Simulation summary

compound  symmetry  case  theory  defect formation energy [eV]
TaNb5As2P4  P1  neutral P-on-Ta antisite, 48-atom cell, from the pure elements  r2SCAN  4.48